Calculated properties

When TlBiSe2 (I41/amd) (no spin) is calculated with r²SCAN, the formation energy is -0.40 eV per atom. We ran r²SCAN on ordered Cd₀.₂Zn₀.₈O (Cmc2₁) and found that its formation energy is -1.54 eV per atom. When ordered Zr₀.₅Ti₀.₅C (C2/m) (ISPIN = 1) is calculated with r²SCAN, the formation energy is -0.91 eV per atom. When Mn₈BiY₇Te₈O₄₈ (P1̄) is calculated with r2SCAN+U, the formation energy is -2.19 eV per atom.